DFT results

Calculations on the oxygen-vacancy complex with 2 hydrogen atoms near the interface of SiO$_{2}$-capped 4H-SiC(11-20) (0.6 Å into the amorphous SiO2 from interface 1) with HSE06 hybrid DFT (remark: one site in one model; shallow levels aren't counted; the passivant doesn't stay bonded at the defect; the defect moves or rebonds away from this site) yield a stable charge state at the VBM of 4H-SiC of 1 e and a q(E$_{F}$ = E$_{C}$), 4H-SiC of 0.00 e.